Simulation summary

molybdenum gallium sulfide Mo₄GaS₈ in No. 216 / PBEsol+DMFT / largest lasting moment of a d shell in the paramagnet: 0.245 μB / largest instantaneous moment of a d shell: 1.707 μB
copper niobium oxide Cu₃Nb₂O₈ in No. 2 / PBEsol+DMFT (remark: not the ground state) / largest lasting moment of a d shell in the paramagnet: 0.925 μB / largest instantaneous moment of a d shell: 0.978 μB
TiVW4N6 in Pm, neutral N vacancy (site 1 of 6), 24-atom cell / PBEsol+DMFT / largest lasting moment of a d shell in the paramagnet: 0.221 μB / largest instantaneous moment of a d shell: 1.754 μB
Co-Ni-Cu compound CoNi₂Cu₄ in No. 71 / PBEsol+DMFT / largest lasting moment of a d shell in the paramagnet: 1.244 μB / largest instantaneous moment of a d shell: 1.691 μB / mass enhancement of the quasiparticles: 3.220
CoCu₂Ba₂O₂S₂ in No. 139, neutral interstitial helium atom, supercell size: 36 atoms / PBEsol+DMFT / largest lasting moment of a d shell in the paramagnet: 2.662 μB / largest instantaneous moment of a d shell: 2.722 μB
ordered W₀.₂₅Mo₀.₇₅ in No. 225, iron substitutional on molybdenum (next to 4 Mo and 4 W), with 8.33% iron / PBEsol+DMFT / largest lasting moment of a d shell in the paramagnet: 1.732 μB / largest instantaneous moment of a d shell: 2.281 μB
Hf-Co-Ga compound Hf₃Co₂Ga₄ in No. 174, tin substitutional on gallium (9-fold site), with 25% tin / PBEsol+DMFT / largest lasting moment of a d shell in the paramagnet: 0.070 μB / largest instantaneous moment of a d shell: 1.435 μB
CrMn₂GeS₆ in No. 146 / PBEsol+DMFT / largest lasting moment of a d shell in the paramagnet: 2.911 μB / largest instantaneous moment of a d shell: 3.193 μB
VHf₃CN₃ in No. 38, neutral nitrogen vacancy (next to 4 Hf and 2 V), supercell size: 32 atoms / PBEsol+DMFT / largest lasting moment of a d shell in the paramagnet: 1.030 μB / largest instantaneous moment of a d shell: 2.018 μB
titanium copper oxide TiCu₃O₄ in No. 10, neutral copper vacancy (site 3 of 3), supercell size: 32 atoms / PBEsol+DMFT / largest lasting moment of a d shell in the paramagnet: 0.909 μB / largest instantaneous moment of a d shell: 1.170 μB
Co-Pd-Ni compound Co₂PdNi in No. 119, neutral palladium vacancy, supercell size: 32 atoms / PBEsol+DMFT / largest lasting moment of a d shell in the paramagnet: 1.711 μB / largest instantaneous moment of a d shell: 1.910 μB
Co-Ag-Al compound CoAg₂Al₂ in No. 107, (110) slab, film thickness 14.6 Å / PBEsol+DMFT / largest lasting moment of a d shell in the paramagnet: 0.998 μB / largest instantaneous moment of a d shell: 1.602 μB / mass enhancement of the quasiparticles: 1.971
Mn-Al compound MnAl in No. 221 / PBEsol+DMFT / largest lasting moment of a d shell in the paramagnet: 2.475 μB / largest instantaneous moment of a d shell: 2.912 μB
V-Ru-Co-Ga compound VRuCoGa in No. 216, (110) slab, film thickness 4.1 Å / PBEsol+DMFT / largest lasting moment of a d shell in the paramagnet: 0.236 μB / largest instantaneous moment of a d shell: 1.858 μB / mass enhancement of the quasiparticles: 1.355
KV3Sb5 in P6/mmm, In substituting for Sb (3-fold site), 1 in 15 / PBEsol+DMFT / largest lasting moment of a d shell in the paramagnet: 0.321 μB / largest instantaneous moment of a d shell: 1.917 μB
V-Ir-Al compound V₃Ir₄Al₈ in No. 221, neutral aluminum self-interstitial, supercell size: 30 atoms / PBEsol+DMFT / largest lasting moment of a d shell in the paramagnet: 2.529 μB / largest instantaneous moment of a d shell: 2.905 μB
BaInVF6 in P3m1, neutral Ba interstitial, 27-atom cell / PBEsol+DMFT (remark: doubtful: the run may have ended in a false, metastable or unconverged electronic or spin state) / largest lasting moment of a d shell in the paramagnet: 2.951 μB / largest instantaneous moment of a d shell: 3.003 μB
Pt-Co-Al compound PtCo₃Al₄ in No. 123 / PBEsol+DMFT / largest lasting moment of a d shell in the paramagnet: 0.133 μB / largest instantaneous moment of a d shell: 1.320 μB / mass enhancement of the quasiparticles: 1.300
lanarkite-type MoPb₂O₅, fluorine substitutional on oxygen (site 3 of 4), substituted fraction x = 1/20 / PBEsol+DMFT / largest lasting moment of a d shell in the paramagnet: 0.824 μB / largest instantaneous moment of a d shell: 1.640 μB
CaRhO3 in Cmcm / PBEsol+DMFT / largest lasting moment of a d shell in the paramagnet: 0.514 μB / largest instantaneous moment of a d shell: 1.390 μB / mass enhancement of the quasiparticles: 1.636
Heusler Co2MnGa in Fm-3m, Al substituting for Ga, 1 in 8 / PBEsol+DMFT / largest lasting moment of a d shell in the paramagnet: 3.274 μB / largest instantaneous moment of a d shell: 3.488 μB
manganese tin sulfide Mn₂SnS₆ in No. 12, neutral manganese self-interstitial, supercell size: 27 atoms / PBEsol+DMFT / largest lasting moment of a d shell in the paramagnet: 4.553 μB / largest instantaneous moment of a d shell: 4.603 μB
Fe2Si in P-3m1, (11-20) surface, 3.9 Å film / PBEsol+DMFT / largest lasting moment of a d shell in the paramagnet: 1.584 μB / largest instantaneous moment of a d shell: 2.215 μB / mass enhancement of the quasiparticles: 3.603
Ni-Cu-Au compound Ni₈CuAu in No. 12 / PBEsol+DMFT / largest lasting moment of a d shell in the paramagnet: 0.354 μB / largest instantaneous moment of a d shell: 1.039 μB / mass enhancement of the quasiparticles: 2.403